First-principles data

Al5P3Se3 (Cm), (110) surface / r2SCAN meta-GGA (remark: may be polar) / surface formation energy 0.87 J/m2
lanthanum dititanate(110) slab (C2/m, No. 12) / r2SCAN meta-GGA / surface formation energy 0.83 J/m2
Sr2Au5Zn5(010) slab (Cmmm, No. 65) / r2SCAN meta-GGA / surface formation energy 0.88 J/m2
Hf4TiN4 (I4/m), (310) surface / r2SCAN meta-GGA / surface formation energy 1.74 J/m2
Mg5Rh6Ge(101) slab (Immm, No. 71) / r2SCAN meta-GGA / surface formation energy 1.90 J/m2
CaAl2Ge2 (P-3m1), (20-21) surface / r²SCAN+rVV10 / surface formation energy 0.97 J/m2
Sc2SnP (P63/mmc), (21-30) surface / r2SCAN meta-GGA / surface formation energy 1.11 J/m2
wurtz-stannite Ag2HgGeS4(010) slab / r2SCAN meta-GGA / surface formation energy 0.20 J/m2
La3Lu2Ga3O12 (Ia-3d), (100) surface / r2SCAN meta-GGA (remark: may be polar) / surface formation energy 1.84 J/m2
Y2AgTe(010) slab (Cmcm, No. 63) / r2SCAN meta-GGA / surface formation energy 0.31 J/m2
Zn2Ti3O8(10-10) slab (P6_3mc, No. 186) / r2SCAN meta-GGA / surface formation energy 1.16 J/m2
Li3Zn3ScTi5O16 (P21), (001) surface / r2SCAN meta-GGA (remark: may be polar) / surface formation energy 1.40 J/m2